Computed values

Calculations on N on O's site next to Sr on Zr's site in monoclinic ZrO2 (P21/c) (charge +3, on the O site with 3 Zr at 2.05 to 2.16 Å, atom: Sr with 9 O at 2.20 to 3.12 Å and 1 N at 2.72 Å, part of the defect) with r²SCAN ΔSCF (remark: such values missed their lab check, which had only other elements) yield a core-level Sr 3d binding-energy shift (relative to Sr on Zr's site at charge -2) of 2.89 eV, an initial-state part of the Sr 3d shift (relative to Sr on Zr's site at charge -2) of 2.88 eV and a final-state (screening) part of the Sr 3d shift (relative to Sr on Zr's site at charge -2) of 0.01 eV.
With PBEsol ΔSCF on r²SCAN geometries, we obtain for the F_O-Vac_Ti associate in tetragonal SrTiO3 (charge -3, on the O site with 2 Ti at 1.96 Å and 4 Sr at 2.67 to 2.85 Å, atom: Sr with 1 F at 2.54 Å and 11 O at 2.63 to 3.01 Å, 2.5 Å from the defect) (remark: such values missed their lab check, which had only other elements) a core-level Sr 3d binding-energy shift (relative to the perfect crystal) of 0.18 eV.